First-principles data

Formula  Space group  System  Theory  Remark  Result
molybdenum ditelluride (MoTe<sub>2</sub>)  No. 187  molybdenum vacancy (V<sub>Mo</sub>), 2g site at (0, 0, 0.25)  r²SCAN+rVV10 with HSE06 band edges  further charges may be stable  PL FWHM (300 K, hole capture, initial charge -1) 0.17 eV
rubidium tungstate (Rb<sub>2</sub>WO<sub>4</sub>)  No. 12  rubidium self-interstitial (Rb<sub>i</sub>), under the most favorable growth conditions for the defect  r²SCAN with HSE06 band edges  further charges may be stable  defect formation energy with E<sub>F</sub> halfway between the VBM and CBM 0.19 eV
scandium(III) sulfide (Sc<sub>2</sub>S<sub>3</sub>)  No. 2  substitutional aluminum on the scandium site (Al<sub>Sc</sub>), Wyckoff position 2i (0.33, 0.84, 0.48), at the chemical potential limit that most favours the defect  r²SCAN with HSE06 band edges  -  defect formation energy with E<sub>F</sub> halfway between the VBM and CBM 0.36 eV
Y11Ni4In9  Cmmm  (100) surface, ending in 2 In (out of Ni2In2) over half a plane of Y, Y, 2 Ni (out of Ni2In2) and 2 In  DFT (r2SCAN)  -  γ<sub>surf</sub> 1.27 J/m²
orthorhombic MnCoSi  No. 62  neutral cobalt vacancy (V<sub>Co</sub>), Co-rich regime  DFT (r2SCAN)  -  ΔE<sub>f</sub> 1.81 eV
La<sub>3</sub>ZnGaSe<sub>7</sub> (lanthanum zinc gallium selenide)  No. 173  lanthanum-on-gallium antisite (La<sub>Ga</sub>)  r²SCAN+rVV10 with HSE06 band edges  -  unpaired-spin count for q = +1 1; unpaired-spin count for q = 0 0.00; unpaired-spin count for q = -2 0.00
BaRh<sub>2</sub>Si<sub>9</sub> (barium rhodium silicide)  No. 15  (001)-oriented surface, top layer Si, then 2 Si  DFT (r2SCAN)  -  outward displacement of the outermost Si atoms relative to the slab centre -0.13 Å
Ti<sub>3</sub>TaO<sub>8</sub> (titanium tantalum oxide)  No. 3  (001)-oriented surface, top layer 2 O, then Ti and Ta and, on the other side, top layer 2 O, then Ti, Ti, 2 O, 2 O and Ta  DFT (r2SCAN)  -  averaged surface energy E<sub>surf</sub> 1.43 J/m²; mean direction-averaged surface stress (tensile positive) 0.7 N/m
HZO (HfZrO<sub>4</sub>)  No. 7  defect pair of substitutional aluminum on the hafnium site and an oxygen vacancy (Al<sub>Hf</sub>–V<sub>O</sub>), compositionally ordered alloy  PBE0  -  E<sub>bind</sub> (Al<sub>Hf</sub><sup>0</sup> + V<sub>O</sub><sup>+2</sup> → (Al<sub>Hf</sub>–V<sub>O</sub>)<sup>+2</sup>, positive means attraction) 0.73 eV; E<sub>bind</sub> (Al<sub>Hf</sub><sup>-1</sup> + V<sub>O</sub><sup>+2</sup> → (Al<sub>Hf</sub>–V<sub>O</sub>)<sup>+1</sup>, positive means attraction) 1.24 eV; E<sub>bind</sub> (Al<sub>Hf</sub><sup>-1</sup> + V<sub>O</sub><sup>+1</sup> → (Al<sub>Hf</sub>–V<sub>O</sub>)<sup>0</sup>, positive means attraction) 0.81 eV; E<sub>bind</sub> (Al<sub>Hf</sub><sup>-1</sup> + V<sub>O</sub><sup>0</sup> → (Al<sub>Hf</sub>–V<sub>O</sub>)<sup>-1</sup>, positive means attraction) 0.36 eV; E<sub>bind</sub> (Al<sub>Hf</sub><sup>-1</sup> + V<sub>O</sub><sup>-2</sup> → (Al<sub>Hf</sub>–V<sub>O</sub>)<sup>-3</sup>, positive means attraction) -0.25 eV
chalcopyrite copper aluminum diselenide  No. 122  substitutional chromium on the copper site (Cr<sub>Cu</sub>)  r²SCAN with HSE06 band edges  -  unpaired-spin count for q = +1 4; unpaired-spin count for q = 0 5
intermetallic WFe<sub>2</sub>  No. 194  (10-11)-oriented surface, top layer a half-occupied layer of Fe, then 2 Fe  DFT (r2SCAN)  -  isotropic surface stress f (tensile positive) 3.5 N/m
rutile germanium dioxide  -  defect pair of substitutional nitrogen on the oxygen site and substitutional silicon on the germanium site (N<sub>O</sub>–Si<sub>Ge</sub>)  DFT (r2SCAN)  -  lowest energy found at a separation of 3.35 Å relative to the nearest-neighbor pair (charge state -1) -0.10 eV; lowest energy found at a separation of 3.45 Å relative to the nearest-neighbor pair (charge state -1) -0.18 eV; lowest energy found at a separation of 3.93 Å relative to the nearest-neighbor pair (charge state -1) -0.14 eV; lowest energy found at a separation of 4.33 Å relative to the nearest-neighbor pair (charge state -1) -0.17 eV; lowest energy found at a separation of 4.41 Å relative to the nearest-neighbor pair (charge state -1) -0.17 eV
D03 Fe<sub>3</sub>Co  -  (111)-oriented surface, top layer a half-occupied layer of Fe, then Fe and Co  DFT (r2SCAN)  -  outward displacement of the outermost Fe atoms relative to the slab centre -0.16 Å
MgV6O15  Cm  (001) surface, ending in half a plane of O over 2 O  DFT (r2SCAN)  -  vacuum work function 6.65 eV
calcium fluoride (CaF<sub>2</sub>)  No. 225  defect pair of substitutional oxygen on the fluorine site and a calcium vacancy (O<sub>F</sub>–V<sub>Ca</sub>)  DFT (r2SCAN)  O_F–v_Ca(+1) can rearrange into a lower defect; the host may rearrange around O_F–v_Ca(+1); O_F–v_Ca can rearrange into a lower defect  trap level E<sub>t</sub> − E<sub>v</sub> (+2/+1) -0.39 eV
Y<sub>2</sub>RhSi<sub>3</sub> (yttrium rhodium silicide)  No. 194  (10-10)-oriented surface, top layer a half-occupied layer of Y, then Y  DFT (r2SCAN)  -  γ<sub>surf</sub> 1.83 J/m²
α-silver gallium oxide  No. 166  silver-on-gallium antisite (Ag<sub>Ga</sub>)  r²SCAN with HSE06 band edges  -  unpaired-spin count for q = +2 0.00; unpaired-spin count for q = +1 1; unpaired-spin count for q = 0 2; unpaired-spin count for q = -1 1
MnV2O6  C2/c  (100) surface, ending in O over O, V and O  r²SCAN+U  -  offset of occupied surface levels above the VB edge 0.64 eV; isotropic surface stress f (tensile positive) -0.1 N/m
NZP-type BaZr<sub>4</sub>(PO<sub>4</sub>)<sub>6</sub>  -  oxygen vacancy (V<sub>O</sub>), Wyckoff position 18f (-0.02, 0.18, 0.8), at the chemical potential limit most favorable to the defect  r²SCAN with HSE06 band edges  -  defect formation energy with E<sub>F</sub> halfway between the VBM and CBM 1.40 eV
V<sub>3</sub>SiC  No. 62  (100)-oriented surface, top layer V (out of VC), then V, C (out of VC) and Si  DFT (r2SCAN)  -  outward displacement of the outermost V atoms relative to the slab centre 0.16 Å
MgS  R3m  (11-20) surface, ending in MgS over MgS, from the bulk band edges  hybrid DFT (HSE06)  -  valence band maximum below the vacuum level 7.21 eV
cesium hexachlorogermanate (Cs<sub>2</sub>GeCl<sub>6</sub>)  No. 225  substitutional antimony on the germanium site (Sb<sub>Ge</sub>), under the most favorable growth conditions for the defect  r²SCAN+rVV10 with HSE06 band edges  -  E<sub>f</sub>(q = +1, E<sub>F</sub> = E<sub>VBM</sub>) -1.60 eV; E<sub>f</sub>(q = 0, E<sub>F</sub> = E<sub>VBM</sub>) 0.21 eV; E<sub>f</sub>(q = -1, E<sub>F</sub> = E<sub>VBM</sub>) 2.83 eV
Ag<sub>2</sub>GaAlO<sub>4</sub> (silver gallium aluminum oxide)  No. 164  gallium vacancy (V<sub>Ga</sub>), chemical potentials set by the host's decomposition products  r²SCAN with HSE06 band edges  further charges may be stable  E<sub>f</sub>(q = +1, E<sub>F</sub> = E<sub>VBM</sub>) 5.74 eV; E<sub>f</sub>(q = -1, E<sub>F</sub> = E<sub>VBM</sub>) 6.95 eV; E<sub>f</sub>(q = -2, E<sub>F</sub> = E<sub>VBM</sub>) 7.31 eV; E<sub>f</sub>(q = -3, E<sub>F</sub> = E<sub>VBM</sub>) 8.57 eV
SrLaMgTaO<sub>6</sub>  No. 7  magnesium vacancy (V<sub>Mg</sub>)  r²SCAN with HSE06 band edges  -  unpaired-spin count for q = +4 0.00; unpaired-spin count for q = +3 1; unpaired-spin count for q = +2 0.00; unpaired-spin count for q = -1 1; unpaired-spin count for q = -2 0.00